Computed values

Crystal  Symmetry  Case  Functional  Remark  Result
tetragonal YGeSbTe<sub>4</sub>  I-4m2, No. 119  -  DFT (LDA)  doubtful: it includes the strain energy of another functional's geometry  formation energy per atom -0.5 eV/atom
L12 NbZn<sub>3</sub>  -  -  DFT-PBE  -  elastic constant C<sub>44</sub> 90.75 GPa; Poisson's ratio ν<sub>H</sub> in the Hill approximation 0.252; v<sub>L</sub> (polycrystal) 5.301 km/s; speed of sound (shear waves, polycrystal) 3.051 km/s; θ<sub>D</sub> from elastic constants 407.2 K
tetragonal CsRbCl<sub>2</sub>  P4/mmm, No. 123  (001) in-plane biaxial strain of +2%, no out-of-plane cell relaxation  RPBE  -  conduction-band effective mass 0.38 mₑ
WMoN2  P63/mmc  +0.75% uniaxial strain along [0001]  PET-OMat-S (machine-learned potential)  -  cell volume per atom 10 Å^3/atom
orthorhombic AgAuS  Cmcm, No. 63  (001) biaxial strain, ε = +1.5%  DFT-PBEsol  -  longest Ag–X distance (X = first-shell neighbor) 2.410 Å
MoSSe  -  isolated sheet  SevenNet-l3i5 (machine-learned potential)  -  average two-dimensional elastic modulus E<sub>2D</sub> 78.70 N/m
BaSrMoWO8  I-4  -  PET-OMAD-S (machine-learned potential)  -  cell volume per atom 15 Å^3/atom
tetragonal Na<sub>4</sub>MgTe<sub>2</sub>Cl<sub>2</sub>  I4/mmm, No. 139  -2.25% uniaxial strain parallel to [110]  DFT-PBE  -  lowest zone-centre optic mode frequency (negative when imaginary) -45.77 cm-1
rhombohedral Al<sub>2</sub>AsSb  R3m, No. 160  -  DFT (LDA)  -  bulk modulus B 63 GPa
tetragonal HfVCd  I4mm, No. 107  -  DFT-PBEsol  -  electronic DOS in a window of about ±0.2 eV centered on the Fermi energy 0.995 states/eV per atom; mean Fermi speed 2.637 10⁵ m/s
tetragonal HgP<sub>4</sub>  P4<sub>1</sub>2<sub>1</sub>2, No. 92  -  DFT (r2SCAN)  -  crystal density 5.135 g/cm³; mean nearest-neighbour distance 2.278 Å; cell length a 5.249 Å; c-axis lattice parameter 15.23 Å; ⟨d⟩ from the Hg site to its 6 NNs 2.810 Å
hexagonal NbMoSe<sub>4</sub>  P-6m2, No. 187  (0001) biaxial strain, ε = -0.75%  GFN1-xTB (tight binding)  doubtful: it relaxed to a cell whose proportions differ from the given one's by over 8%  cell volume per atom 19 Å^3/atom